Computed values

Within r2SCAN ΔSCF on r2SCAN+rVV10 geometries, an O atom (bonded to H and C, and to Al of the surface) of intact adsorbed MeOH on bare (0001) surface of α-Al2O3 (θ = 0.73 nm⁻²) (remark: not checked against measurements) is found to have an O 1s XPS chemical shift referenced to gaseous methanol (O bonded to H and C) of 1.22 eV, an initial-state part of the O 1s shift (relative to O bonded to H and C in gaseous MeOH) of 2.58 eV and a final-state (screening) part of the O 1s shift (relative to O bonded to H and C in gaseous MeOH) of -1.36 eV.

An O atom (bonded to 2 Si at 1.62 to 1.63 Å with an angle of 148°; 3.0 Å from the defect's centre; 1.1 Å into the amorphous SiO2 from the interface) at a Si dangling bond (backed by three Si, a model of the Pb1 centre) with added F (charge 0; 0.2 Å into the Si from the interface) in a stack of Si(001) with an overlayer of SiO2 (model 3) was studied in HSE06 ΔSCF (remark: atoms' shifts narrowly missed their lab check; one small model of the interface), where its O 1s chemical shift from the average binding energy in the bulk-like region of the amorphous SiO2 in the absence of the defect equals -0.74 eV.

Within r2SCAN ΔSCF, the O atom (of those within 4 Å) whose 1s level changes most at an O vacancy holding one H (charge +1) in amorphous In-Zn oxide (In:Zn = 5:1) (remark: not checked against measurements; a learned potential made the glass; without the cell's charged background, about 0.2 eV higher per unit of positive charge) is found to have an average O 1s binding energy shift of 6 sites with respect to the O average in the defect-free film of 0.26 eV, an O 1s core-level binding energy shift relative to the O average in the defect-free film (minimum over 6 sites) of -0.21 eV and an O 1s chemical shift with respect to the average O 1s binding energy in the defect-free film, highest of 6 sites of 0.71 eV.

An O atom (bonded to 2 Si at 1.65 Å with an angle of 150°; 3.8 Å from the defect's centre; 0.2 Å into the Si0.75Ge0.25 from the interface) at interstitial H (charge +1; 3.8 Å into the Si0.75Ge0.25 from the interface) in a stack of SiO2/Si0.75Ge0.25(001) strained to Si was studied in r2SCAN ΔSCF on HSE06 geometries (remark: atoms' shifts narrowly missed their lab check; one small model of the interface; the alloy is an ordered stand-in), where its ΔBE (O 1s, same atom, with defect minus without) equals 0.40 eV.

An O atom (of a hydroxyl; neighbours Ga at 2.00 Å (which has 5 O), Zn at 2.04 Å (5 O), In at 2.31 Å (5 O); H at 0.972 Å; 0.97 Å from the defect) at interstitial H (charge -1; as a hydroxyl; nearest metals Ga at 2.3 Å, Ga at 2.4 Å, Zn at 2.4 Å, In at 2.6 Å and Zn at 2.7 Å) in non-crystalline InGaZnO4 was studied in HSE06 ΔSCF on r2SCAN geometries (remark: a learned potential made the glass; it may ionize in a larger cell; metals trap two of the electrons, and in HSE06 such forms are almost never as stable as charge +1; includes a lasting rearrangement of the glass; without the cell's charged background, about 0.2 eV higher per unit of positive charge), where its O 1s core-level shift (CLS) from the mean O binding energy in the pristine film equals 0.75 eV.

Within r2SCAN ΔSCF on r2SCAN+rVV10 geometries, an O atom (bonded to H and C, and to Mg of the surface) of intact adsorbed HCOOH on bare MgO(100) (coverage 0.71 per nm²) (remark: not checked against measurements; at best metastable, as a reacted form is lower) is found to have an O 1s binding energy shift relative to O bonded to H and C in gas-phase HCOOH of -3.56 eV, an initial-state part of the O 1s shift (relative to O bonded to H and C in gaseous HCOOH) of -1.94 eV and a final-state (screening) part of the O 1s shift (relative to O bonded to H and C in gaseous HCOOH) of -1.62 eV.

Within PBEsol ΔSCF on HSE06 geometries, an O atom (bonded to 2 Si at 1.65 to 1.68 Å with an angle of 121°; 4.9 Å from the defect's centre; 0.7 Å into the amorphous SiO2 from the interface) at an O vacancy (charge 0; 0.6 Å into the amorphous SiO2 from the interface) in a stack of SiO2 layer on the 4H-SiC(11-20) surface (remark: atoms' shifts narrowly missed their lab check; one small model of the interface) is found to have an O 1s chemical shift from the average binding energy in the bulk-like region of the amorphous SiO2 in the absence of the defect of -0.55 eV, an initial-state component of the O 1s binding-energy shift, referenced to the average peak position inside the pristine a-SiO2 of 0.45 eV and an O 1s CLS, screening part (ref. mean line inside defect-free a-SiO2) of -1.00 eV.

Hg on Si's site in alpha-quartz SiO2 (P3221) (charge -2, atom: O with 1 Si at 1.57 Å and 1 Hg at 2.13 Å, 2.1 Å from the defect) was studied in PBEsol ΔSCF on r2SCAN geometries (remark: such values missed their lab check), where its ΔEB(O 1s) relative to the perfect crystal equals -3.95 eV.

Within r2SCAN ΔSCF, nitrogen at an interstitial site in HfZrO4 (Pc) (polar orthorhombic phase, Hf and Zr in alternate (001) planes, charge +1, atom: O with 1 N at 1.41 Å, 2 Zr at 2.13 to 2.26 Å and 1 Hf at 2.62 Å, 1.4 Å from the defect) (remark: such values missed their lab check) is found to have an O 1s core-level shift relative to the same site in the perfect crystal of 2.34 eV, an O 1s BE shift referenced to the mean over O sites in the pristine host of 2.12 eV, an initial-state component of the oxygen 1s XPS chemical shift, referenced to the same crystallographic site in the defect-free host of 2.18 eV and a final-state term of the O 1s CLS (referenced to the equivalent site in the defect-free bulk) of 0.16 eV.

An O atom (neighbours Zn at 1.93 Å (which has 4 O), Zn at 1.94 Å (4 O), Zn at 1.94 Å (4 O), In at 2.16 Å (6 O)) in amorphous oxide with a metal composition of In:Ga:Zn = 1:1:4 (defect-free, melt-quenched sample 2) was studied in HSE06 ΔSCF on r2SCAN geometries (remark: not checked against measurements; a learned potential made the glass), where its O 1s core-level shift (CLS) from the mean O binding energy in the pristine film equals -0.07 eV.

An O atom (bonded to Mo, and to Ru of the surface) of intact adsorbed MoOCl4 on Ru(0001)-(2×2) with 0.25 ML of O in hcp sites (θ = 0.99 nm⁻²) was studied in r2SCAN ΔSCF on r2SCAN+rVV10 geometries (remark: not checked against measurements; at best metastable, as a reacted form is lower), where its O 1s core-electron binding energy shift (ΔCEBE) relative to O bound to Mo in an isolated MoOCl4 molecule once the adsorbate-free substrate's work function is added equals -3.57 eV, its initial-state component of the O 1s binding energy shift with respect to O bound to Mo in gaseous MoOCl4, vacuum-referenced by adding the adsorbate-free surface's work function equals -0.89 eV and its O 1s BE shift due to final-state effects, referenced to O bound to Mo in MoOCl4 vapor (WF of the adsorbate-free surface added to the BE) equals -2.68 eV.

A pair made of a sodium substitutional on zinc and hydrogen at an interstitial site in zincite (ZnO) (charge 0, atom: O with 3 Zn at 1.92 Å and 1 Na at 2.18 Å, 2.2 Å from the defect) was studied in HSE06 ΔSCF on r2SCAN geometries (remark: such values missed their lab check), where its ΔEB(O 1s) relative to the perfect crystal equals -0.73 eV.

Within RPBE ΔSCF on r2SCAN+rVV10 geometries, an O atom (in CHO; bonded to C, and to Ir of the surface) of reacted HCHO (split into CHO (on Ir and O) and H (on Ir)) on (2×2) phase of fcc-site O on Ir(111) at 1/4 ML coverage (θ = 0.98 nm⁻²) (remark: not checked against measurements; other products may be lower) is found to have an O 1s core-electron binding energy shift (ΔCEBE) relative to O bound to C in an isolated HCHO molecule once the adsorbate-free substrate's work function is added of -2.53 eV.

An O atom (neighbours Zn at 2.04 Å (which has 4 O), In at 2.15 Å (6 O), In at 2.18 Å (6 O), In at 2.41 Å (6 O)) in amorphous InZnO_x (In/Zn = 1/1) (defect-free, melt-quenched sample 4) was studied in LAK ΔSCF on r2SCAN geometries (remark: not checked against measurements; a learned potential made the glass), where its O 1s core-level shift (CLS) from the mean O binding energy in the pristine film equals -0.32 eV.

Within r2SCAN ΔSCF on HSE06+D3(BJ) geometries, an O atom (bonded to 2 Si at 1.62 to 1.63 Å with an angle of 133°; 7.9 Å into the amorphous SiO2 from the interface) in a stack of single-layer MoS2 with an amorphous SiO2 overlayer (remark: atoms' shifts narrowly missed their lab check; one small model of the interface) is found to have an O 1s BE shift (reference: mean peak position inside the amorphous SiO2 film) of -0.01 eV.

An O atom (of a hydroxyl; neighbours Zn at 2.08 Å (which has 5 O), In at 2.27 Å (6 O), In at 2.31 Å (4 O); H at 0.976 Å; 0.98 Å from the defect) at interstitial H (charge -1; as a hydroxyl; nearest metals Zn at 2.3 Å, In at 2.4 Å, In at 2.7 Å, In at 2.8 Å and In at 3.0 Å) in amorphous In-Ga-Zn oxide (In:Ga:Zn = 3:1:2) was studied in LAK ΔSCF on r2SCAN geometries (remark: a learned potential made the glass; metals trap two of the electrons, and in HSE06 such forms are almost never as stable as charge +1; includes a lasting rearrangement of the glass; without the cell's charged background, about 0.2 eV higher per unit of positive charge), where its O 1s core-level shift (CLS) from the mean O binding energy in the pristine film equals 1.94 eV.